DFT results

Task: estimate the r²SCAN+rVV10 result for rearranged bare C54-TiSi$_{2}$(001) carrying 0.6 adsorbed S per nm² (1.57 nm² cell) (remark: a rebuilt layer, which a real surface needn't reach; from a provisional projection).
Answer: mean ICOHP of S–Ti pairs for added S bonded to 2 Si and 1 Ti -2.56 eV, avg. S–Ti ICOBI, added S coordinated by 2 Si and 1 Ti atoms 0.50, average ICOHP per S–Si bond, added S bound to 2 Si and 1 Ti -4.99 eV and ⟨ICOBI⟩_S–Si bond order for added S with 2 Si and 1 Ti neighbours 0.72